Simulation summary

[rev-vdW-DF2] subsurface interstitial C under the ferromagnetic Ni(111) surface, 2.1 C atoms/nm², most stable site up to 2.15 Å deep: C local vibrational mode (LVM) frequency, lowest of three, host frozen = 607 cm-1, C vibrational frequency (second highest of three modes, frozen lattice) = 609 cm-1, vibrational wavenumber of C in the frozen host (highest of its three modes) = 639 cm-1